DFT results

Ba4P2Se [I41/amd]
functional: r2SCAN+rVV10
bulk/shear modulus ratio: 3.08
P-wave velocity V$_P$: 2.82 km s⁻¹
shear sound velocity: 1.34 km s⁻¹
mean sound velocity v$_m$: 1.51 km s⁻¹
T$_D$: 133 K
κ$_L$,min: 0.27 W/mK

monoclinic ZnVTeO$_6$ [C2/c, no. 15]
functional: r2SCAN shifted to the HSE06 gap
n(0): 2.15
optical permittivity ε$_{opt}$: 4.63
index of refraction n for 589 nm light: 2.27
Δn(λ → ∞): 0.314
birefringence Δn at 589 nm: 0.464
Abbe number (ν$_d$): 8.4